Formula  Space group  Theory  Remark  Result
hexagonal W5VN6  P-6m2  MACE-MPA-0 (machine-learned potential)  -  second-order elastic constant C44 167.5 GPa; VRH Poisson's ratio 0.308; polycrystalline longitudinal sound velocity 6.867 km/s; speed of sound (shear waves, polycrystal) 3.615 km/s; Debye temperature ΘD from the average sound velocity 565.0 K
tetragonal SnGe2SiSe8  P-4  MACE-MPA-0 (machine-learned potential)  -  second-order elastic constant C44 15.24 GPa; VRH Poisson's ratio 0.238; polycrystalline longitudinal sound velocity 2.656 km/s; speed of sound (shear waves, polycrystal) 1.556 km/s; Debye temperature ΘD from the average sound velocity 165.9 K
Cs4BeP2  R-3m  MACE-MPA-0 (machine-learned potential)  -  second-order elastic constant C44 3.69 GPa; VRH Poisson's ratio 0.380; polycrystalline longitudinal sound velocity 2.347 km/s; speed of sound (shear waves, polycrystal) 1.032 km/s; Debye temperature ΘD from the average sound velocity 101.2 K
tetragonal Hf2N2O  I4/mmm  PET-OMAD-S (machine-learned potential)  -  second-order elastic constant C44 20.19 GPa; VRH Poisson's ratio 0.386; polycrystalline longitudinal sound velocity 5.313 km/s; speed of sound (shear waves, polycrystal) 2.292 km/s; Debye temperature ΘD from the average sound velocity 299.8 K
Mn3Ag3O4  R-3m  DFT-PBEsol  not the ground state  second-order elastic constant C44 5.29 GPa; maximum site-projected spin moment 3.615 Bohr magnetons
rhombohedral BaMgPdCd  R3m  MACE-MPA-0 (machine-learned potential)  -  second-order elastic constant C44 13.87 GPa; VRH Poisson's ratio 0.286; polycrystalline longitudinal sound velocity 3.128 km/s; speed of sound (shear waves, polycrystal) 1.711 km/s; Debye temperature ΘD from the average sound velocity 184.7 K
tetragonal Ga5P2Sb3  I-4m2  PET-OMat-S+D3(BJ) (machine-learned potential)  -  second-order elastic constant C44 43.90 GPa; VRH Poisson's ratio 0.260; Vickers hardness (empirical model) 5.147 GPa; polycrystalline longitudinal sound velocity 4.527 km/s; speed of sound (shear waves, polycrystal) 2.579 km/s; Debye temperature ΘD from the average sound velocity 291.3 K
trigonal BaCaAu2Sb2  P-3m1  PET-MAD-S 1.6 (machine-learned potential)  -  second-order elastic constant C44 25.67 GPa; VRH Poisson's ratio 0.266; polycrystalline longitudinal sound velocity 3.435 km/s; speed of sound (shear waves, polycrystal) 1.941 km/s; Debye temperature ΘD from the average sound velocity 211.0 K
rhombohedral Ca2AuO2Br  R-3m  MACE-MPA-0 (machine-learned potential)  -  second-order elastic constant C44 16.48 GPa; VRH Poisson's ratio 0.329; polycrystalline longitudinal sound velocity 4.066 km/s; speed of sound (shear waves, polycrystal) 2.054 km/s; Debye temperature ΘD from the average sound velocity 250.8 K
trigonal La3Sb2Te  P-3m1  SevenNet-0 (machine-learned potential)  -  second-order elastic constant C44 34.89 GPa; VRH Poisson's ratio 0.318; polycrystalline longitudinal sound velocity 3.639 km/s; speed of sound (shear waves, polycrystal) 1.879 km/s; Debye temperature ΘD from the average sound velocity 191.7 K
trigonal TiNb2WN4  P3m1  PET-OMAD-S (machine-learned potential)  -  second-order elastic constant C44 175.2 GPa; VRH Poisson's ratio 0.239; polycrystalline longitudinal sound velocity 7.580 km/s; speed of sound (shear waves, polycrystal) 4.436 km/s; Debye temperature ΘD from the average sound velocity 674.7 K
rhombohedral In2Al5P4As3  R3m  MACE-MPA-0 (machine-learned potential)  -  second-order elastic constant C44 28.87 GPa; VRH Poisson's ratio 0.312; Vickers hardness (empirical model) 5.191 GPa; polycrystalline longitudinal sound velocity 5.884 km/s; speed of sound (shear waves, polycrystal) 3.075 km/s; Debye temperature ΘD from the average sound velocity 358.7 K
tetragonal Nb2CuGe  P4/mmm  MACE-MPA-0 (machine-learned potential)  -  second-order elastic constant C44 100.6 GPa; VRH Poisson's ratio 0.382
tetragonal AlTiTa  P4/nmm  MACE-MPA-0 (machine-learned potential)  -  second-order elastic constant C44 62.63 GPa; VRH Poisson's ratio 0.330; polycrystalline longitudinal sound velocity 4.891 km/s; speed of sound (shear waves, polycrystal) 2.466 km/s; Debye temperature ΘD from the average sound velocity 318.5 K
PtN2O2  R-3m  MACE-MPA-0+D3(BJ) (machine-learned potential)  -  second-order elastic constant C44 8.39 GPa; VRH Poisson's ratio 0.267
Au3VSSe3  R3m  PET-OMAD-S+D3(BJ) (machine-learned potential)  -  second-order elastic constant C44 22.44 GPa; VRH Poisson's ratio 0.304; polycrystalline longitudinal sound velocity 2.883 km/s; speed of sound (shear waves, polycrystal) 1.529 km/s; Debye temperature ΘD from the average sound velocity 175.3 K
rhombohedral La2NiGa  R3m  MACE-MPA-0 (machine-learned potential)  doubtful: it relaxed to a cell whose proportions differ from the given one's by over 8%  second-order elastic constant C44 19.42 GPa; VRH Poisson's ratio 0.306; polycrystalline longitudinal sound velocity 3.183 km/s; speed of sound (shear waves, polycrystal) 1.683 km/s; Debye temperature ΘD from the average sound velocity 195.4 K
rhombohedral SnGe2Si3N8  R-3m  PET-OMat-S+D3(BJ) (machine-learned potential)  -  second-order elastic constant C44 172.0 GPa; VRH Poisson's ratio 0.189; Vickers hardness (empirical model) 28.01 GPa; polycrystalline longitudinal sound velocity 9.238 km/s; speed of sound (shear waves, polycrystal) 5.721 km/s; Debye temperature ΘD from the average sound velocity 882.7 K
trigonal Pb2CdSe2Te  P3m1  DFT (LDA)  -  second-order elastic constant C44 30.46 GPa; VRH Poisson's ratio 0.318; polycrystalline longitudinal sound velocity 3.331 km/s; speed of sound (shear waves, polycrystal) 1.722 km/s; Debye temperature ΘD from the average sound velocity 191.7 K
rhombohedral BaMgC2O6  R-3  MACE-MPA-0+D3(BJ) (machine-learned potential)  -  second-order elastic constant C44 22.02 GPa; VRH Poisson's ratio 0.304; polycrystalline longitudinal sound velocity 5.448 km/s; speed of sound (shear waves, polycrystal) 2.891 km/s; Debye temperature ΘD from the average sound velocity 414.8 K
MoAu2Cu  P4/mmm  PET-OMat-S (machine-learned potential)  -  second-order elastic constant C44 70.53 GPa; VRH Poisson's ratio 0.371; polycrystalline longitudinal sound velocity 3.897 km/s; speed of sound (shear waves, polycrystal) 1.762 km/s; Debye temperature ΘD from the average sound velocity 236.5 K
trigonal CaRu2O6  P-31m  DFT-PBEsol  -  second-order elastic constant C44 42.60 GPa; VRH Poisson's ratio 0.318; polycrystalline longitudinal sound velocity 5.681 km/s; speed of sound (shear waves, polycrystal) 2.937 km/s; Debye temperature ΘD from the average sound velocity 423.0 K
hexagonal Sc4InGaC2  P-6m2  SevenNet-l3i5 (machine-learned potential)  -  second-order elastic constant C44 49.59 GPa; VRH Poisson's ratio 0.270; polycrystalline longitudinal sound velocity 5.740 km/s; speed of sound (shear waves, polycrystal) 3.223 km/s; Debye temperature ΘD from the average sound velocity 406.4 K
trigonal BaTa2O6  P-31m  PET-OMat-S (machine-learned potential)  -  second-order elastic constant C44 26.88 GPa; VRH Poisson's ratio 0.322; polycrystalline longitudinal sound velocity 4.466 km/s; speed of sound (shear waves, polycrystal) 2.289 km/s; Debye temperature ΘD from the average sound velocity 302.1 K